| crystal | space group | case | theory | remark | result |
|---|---|---|---|---|---|
| Cu3Li(111) slab | Pm-3m | - | RPBE | relaxed again to a volume 9% larger than its try's | adsorption energy of O by RPBE 0.39 eV; adsorption energy of CO by RPBE -0.66 eV; adsorption energy of O less that of CO by RPBE 1.04 eV |
| Cs4B5C25 | Amm2 | - | r²SCAN | - | volume 15 Å³ per atom |
| CdPd5(001) slab | C2/m | slab: large | r²SCAN | - | adsorption energy of H by r2SCAN -0.43 eV; adsorption energy of S by r2SCAN -0.91 eV; adsorption energy of H less that of S by r2SCAN 0.48 eV |
| Ir2RhMgO8 | Immm | - | r²SCAN | - | net moment 0.0 μB per atom |